r²SCAN run on Ba2MgSn7 (P-4m2) finished: principal EFG component Vzz at the Ba site = -1.65 ×10²¹ V/m², quadrupole asymmetry parameter for barium = 0.06, Ba quadrupolar coupling magnitude = 9.42 MHz, highest NQR transition frequency for Ba = 4.71 MHz, principal EFG component Vzz at the Mg site = -0.09 ×10²¹ V/m², quadrupole asymmetry parameter for magnesium = 0.00
r²SCAN run on Ca2Pd3AuSb4 (P-4m2) finished: principal EFG component Vzz at the Ca site = 0.64 ×10²¹ V/m², quadrupole asymmetry parameter for calcium = 0.45, Ca quadrupolar coupling magnitude = 0.630 MHz, highest NQR transition frequency for Ca = 0.132 MHz
r²SCAN run on YCoGa2 (Pnma) finished: principal EFG component Vzz at the Y site = -6.41 ×10²¹ V/m², quadrupole asymmetry parameter for yttrium = 0.99, principal EFG component Vzz at the Co site = -1.81 ×10²¹ V/m², quadrupole asymmetry parameter for cobalt = 0.91, Co quadrupolar coupling magnitude = 18.3 MHz, highest NQR transition frequency for Co = 3.58 MHz
r²SCAN run on YCuZnAs2 (P3m1) finished: principal EFG component Vzz at the Zn site = -0.76 ×10²¹ V/m², quadrupole asymmetry parameter for zinc = 0.00, Zn quadrupolar coupling magnitude = 2.25 MHz, highest NQR transition frequency for Zn = 0.674 MHz